Within r2SCAN on HSE06 geometries, Tc on Hf's site in monoclinic HfO2 (charge +2, spin 1/2, about C1 symmetry, nucleus: O with 1 Tc at 1.98 Å and 2 Hf at 2.10 to 2.12 Å, 1.98 Å from the atom with the most spin) is found to have a nuclear quadrupole coupling constant of ¹⁷O of -4.96 MHz and an atomic spin population (Voronoi partitioning) of 0.014 electrons.